Calculated properties

the monoclinic TiHf2N2 (001) surface (space group C2/m) (11.3 Å slab) was studied in DFT (r2SCAN), where its density of states within about 0.2 eV of the Fermi level equals 0.543 states/eV per atom.
the tetragonal InZn2Au2 (100) surface (space group P4/mbm) (7.8 Å slab) was studied in DFT (PBEsol), where its density of states within about 0.2 eV of the Fermi level equals 0.367 states/eV per atom.
tetragonal NiRuMo2 (space group I4/mmm) was studied in rMS-RPBEl, where its density of states within about 0.2 eV of the Fermi level equals 0.520 states/eV per atom and its mean Fermi velocity equals 6.362 10⁵ m/s.
the hexagonal Zn3PtSc3Si2 (10-10) surface (space group P-62m) (22.5 Å slab) was studied in r2SCAN+SOC, where its density of states within about 0.2 eV of the Fermi level equals 0.353 states/eV per atom.
Within DFT (LDA), the monoclinic VNb5 (110) surface (space group C2/m) (9.2 Å slab) is found to have a density of states within about 0.2 eV of the Fermi level of 1.414 states/eV per atom.
Within DFT (PBEsol), the orthorhombic Au2CoLa5 (100) surface (space group Pbam) (9.0 Å slab) is found to have a density of states within about 0.2 eV of the Fermi level of 1.105 states/eV per atom.
The (10-10) surface of Zr3Ni4Si2 (space group P-62m) (21.8 Å film) was studied in DFT (r2SCAN), where its density of states within about 0.2 eV of the Fermi level equals 0.886 states/eV per atom.
The (010) surface of Mn5Ga6 (space group Immm) (9.2 Å film) was studied in BEEF-vdW, where its density of states within about 0.2 eV of the Fermi level equals 0.686 states/eV per atom, its spin polarisation near the Fermi level equals -31.56 % and its largest spin moment on one atom equals 3.794 μB.
Within DFT (r2SCAN), the hexagonal Hf2CSe (11-20) surface (space group P63/mmc) (5.1 Å slab) (remark: doubtful) is found to have a density of states within about 0.2 eV of the Fermi level of 0.599 states/eV per atom.
Within DFT (r2SCAN), orthorhombic Ti2CaN3 (space group Immm) is found to have a density of states within about 0.2 eV of the Fermi level of 0.381 states/eV per atom.
the monoclinic Rh3Ir7 (110) surface (space group C2/m) (11.0 Å slab) was studied in DFT (LDA), where its density of states within about 0.2 eV of the Fermi level equals 1.231 states/eV per atom.
A free-standing 2D crystal of monoclinic ordered PtSe1.5Te0.5 (space group C2/m) (3L) was studied in rVV10, where its density of states within about 0.2 eV of the Fermi level equals 0.274 states/eV per atom.
Within N12, monoclinic Sc2Y3 (space group C2/c) is found to have a density of states within about 0.2 eV of the Fermi level of 1.922 states/eV per atom.
Within DFT (PBEsol), a (010)-oriented slab of GaFeSc4 (slab thickness of about 12 Å, indexed in the ordered cell, Sc atoms nearest the surface replaced with Hf) is found to have a density of states within about 0.2 eV of the Fermi level of 1.045 states/eV per atom.
Within hybrid DFT (HSE06), tetragonal Al2Y4O (space group I4/mmm) is found to have a density of states within about 0.2 eV of the Fermi level of 0.263 states/eV per atom.
the monoclinic MoTi4HfN6 (100) surface (space group C2/m) (13.6 Å slab) was studied in optB86b-vdW, where its density of states within about 0.2 eV of the Fermi level equals 0.399 states/eV per atom.